DFT results

Within rev-vdW-DF2, antimony incorporated on the tellurium sublattice (next to 3 W) in TaWTe4 (P-6m2) (1 out of 16) is found to have a lattice constant a of 3.614 Å, a lattice constant c of 13.74 Å, a mean distance from the doped site to its 3 nearest neighbours of 2.769 Å and a change in volume per atom of -1.178 %. The (100) surface of FeAs2 (Pnnm) (13.1 Å film) was studied in r²SCAN+rVV10 (remark: doubtful: it includes the strain energy of another functional's geometry), where its surface energy equals 2.53 J/m2. A neutral indium vacancy (next to 8 In and 2 Ni) in KNi2In9 (P6/mmm) (24 atoms per supercell, pure elements as reference) was studied in r2SCAN (remark: doubtful: it includes the strain energy of another functional's geometry), where its formation energy equals 0.43 eV. The (111) surface of fluorite CdF2 (Fm-3m) (12.7 Å film) was studied in r2SCAN, where its ionization energy equals 8.60 eV. In experiments on CdF2 (Fm-3m), the ionisation energy is 11.7 eV (photoemission threshold, UPS).